Q: What does DFT (r2SCAN) give for W3Mo5 in Pmm2?
A: The avg. Bader charge (W) is -0.08 e and the avg. Bader charge (Mo) is 0.05 e.

Q: What does DFT (r2SCAN) give for tetragonal V₂CuSb₃ (vanadium copper antimonide) in #115?
A: The ⟨ε2^inter⟩ (800–2500 nm) is 20.

Q: What does r²SCAN+U give for rhombohedral NiMn₂Ti₃(PO₄)₆ in #146?
A: The G is 60.0 GPa, the modulus of elasticity is 156 GPa, the lateral contraction ratio ν is 0.30, the mass per unit volume is 3.30 g cm⁻³, the bulk modulus is 132 GPa and the AU is 0.06.

Q: What does DFT (r2SCAN) give for wurtz-stannite Li₂CdSiS₄?
A: The a-axis hole mass mh,a is 0.74 m₀, the c-axis hole effective mass is 3.4 m₀ and the hole effective mass along the b axis is 7.9 m₀.

Task: estimate the DFT (r2SCAN) result for Na2TlBO3 in Pmmn.
Answer: electron effective mass along b 0.31 m₀, electron effective mass along the a axis 0.93 m₀ and electron effective mass along c 4.8 m₀

Task: estimate the r²SCAN+rVV10 shifted to the HSE06 gap result for orthorhombic intermetallic K₃GaBi₂ in #72.
Answer: computed E_onset − Eg 0.16 eV, direct-transition absorption onset at α = 10 × 10⁴ cm⁻¹ 1.27 eV, direct optical absorption coefficient α at λ = 589 nm 29 per μm and ideal solar cell efficiency for a 0.5 μm thick absorber with direct absorption only 16.8 %

Q: What does DFT (r2SCAN) give for monoclinic K₄Tl₃MnO₈ (potassium thallium manganese oxide) in #12?
A: The Vzz at the Mn nucleus is 1.82 ×10²¹ V/m², the EFG asymmetry parameter η at the Mn site is 0.39, the size of the Mn NMR quadrupolar coupling CQ is 14.5 MHz and the highest NQR transition frequency for Mn is 4.24 MHz.

Task: estimate the hybrid DFT (HSE06) result for Mg3Zn3As4 in Cm.
Answer: computed band gap 1.01 eV